OFR2 gives the Sr2ZnGeN (010) surface (P21/m, No. 11) (9.4-Å-thick slab) a density of states within about 0.2 eV of the Fermi energy of 0.731 states/eV per atom.

r²SCAN+rVV10 gives the KZn4P3 (11-20) surface (R-3m, No. 166) (8.0-Å-thick slab) an IP of 4.43 eV.

r2SCAN gives the HfO2 (100) surface (Pmn21, No. 31) (3.4-Å-thick slab) a calculated Eg^dir of 4.661 eV. In the lab, bulk HfO2 (phase not stated) shows a smallest direct gap of 5.9 eV.

TM gives Ag substituting for Ir in L10 VIr (P4/mmm) (1 in 16) a density of states within about 0.4 eV of the Fermi energy of 0.962 states/eV per atom.

r2SCAN predicts that PtPd2Tl (P4/mmm, No. 123) has a density of states within about 0.4 eV of the Fermi energy of 0.765 states/eV per atom.

DD-PBE0 predicts that the neutral Y_Tl defect (site 1 of 2) in AcYTl2Se4 (P2/m, No. 10) (32 atoms per supercell) (remark: doubtful: the moment doesn't fit the electron count, so bands are partly filled on this k-mesh) has a calculated maximum gap around the Fermi energy of 1.513 eV, a calculated ε(lowest unoccupied) − ε(highest occupied) of 0.000 eV, a net magnetic moment of the simulation cell (spin only) of 1 μB and a highest spin moment of any atom of 0.080 μB.

HSE06+D3 predicts that InGeS3 (P-31m, No. 162) has an a of 6.281 Å, a unit-cell edge length c of 6.704 Å, a calculated density of 4.113 g/cm³, a mean NN distance of 2.306 Å and a mean spacing of neighbouring layers of 6.704 Å.

PBEsol predicts that HfZrNb4Al8 (P4/mmm, No. 123) has a density of states within about 0.4 eV of the Fermi energy of 0.437 states/eV per atom and an E_mix (ref. ZrNb2Al4 and HfNb2Al4, both I4/mmm) of -0.093 meV/atom.

HSE06 gives ScTiNi4Ga2 (Amm2, No. 38) a calculated band gap of 0.00 eV.

r²SCAN+SOC predicts that the BaPdIn (010) surface (C2/m, No. 12) (7.1-Å-thick slab) (remark: doubtful: it includes the strain energy of another functional's geometry) has a surface formation energy of 0.78 J/m^2.

PET-OMat-S (machine-learned potential) gives Mg2InCuAl3Ge2 (Amm2) a bulk modulus B0 of 62 GPa.

PBEsol predicts that SnSi3C (Imm2) (remark: without LO-TO splitting) has a maximum zone-center phonon frequency (no LO-TO splitting) of 560 cm⁻¹.

HSE06 gives the Si_Al defect in HfTiPd4Al2 (P-6m2, No. 187) (substitution level 1/8) a density of states within about 0.4 eV of the Fermi energy of 0.405 states/eV per atom.

LDA gives the NbCu2Zn3 (110) surface (P4/mmm, No. 123) (6.0-Å-thick slab) (remark: doubtful) a density of states within about 0.2 eV of the Fermi energy of 0.690 states/eV per atom.

r2SCAN gives Ba4BiP (P4/mmm, No. 123) a density of states within about 0.4 eV of the Fermi energy of 0.608 states/eV per atom.

r2SCAN gives the ZrNi2Si2 (100) surface (I4/mmm, No. 139) (9.3-Å-thick slab) a work function of 4.60 eV.

PBEsol gives the neutral V_Ga defect in Fe6Ga2B (P31m, No. 157) (27 atoms per supercell) a density of states within about 0.4 eV of the Fermi energy of 0.766 states/eV per atom, an electron spin polarization in an energy window around EF of -32.26 % and a highest spin moment of any atom of 2.469 μB.

r2SCAN gives Hf3TiIn2Al2 (I4mm, No. 107) a calculated band gap of 0.00 eV.

r2SCAN predicts that the neutral V_Mo defect in Zr3MoRh2 (P4/mmm, No. 123) (24-atom host supercell, chemical potentials taken from the elemental phases) has a ΔEf of 1.49 eV.

PBEsol gives Ti3Ge (Cmcm, No. 63) a density of states within about 0.4 eV of the Fermi energy of 1.102 states/eV per atom.

PBEsol gives HfCo2B2 (I4/mmm) a minimum optical phonon frequency ω_min at the Γ point (imaginary modes negative) of 174.8 cm⁻¹.

rev-vdW-DF2 gives a neutral B interstitial in Sc4Si3 (I-43d) (28-atom cell, Si-rich) (remark: doubtful: it includes the strain energy of another functional's geometry) a ΔEf of 0.91 eV.

r2SCAN predicts that the Pb_In defect in L12 Pt3In (Pm-3m, No. 221) (12.5% Pb substitution) has a density of states within about 0.4 eV of the Fermi energy of 0.646 states/eV per atom.

PBEsol predicts that BiAs3 (R-3m, No. 166) has an a of 7.999 Å, a unit-cell edge length c of 10.97 Å, a calculated density of 7.106 g/cm³, a mean NN distance of 2.588 Å and a shortest interatomic distance of 2.512 Å.